Computed values

RPBE run on HCl adsorbed on bare Ru(10-10), coverage 1.09 per nm², reacted: split into Cl (on Ru) and H (on Ru), 1 Cl-H bond opened finished: minimum Cl-Ru distance between adsorbate Cl and surface Ru = 2.43 angstrom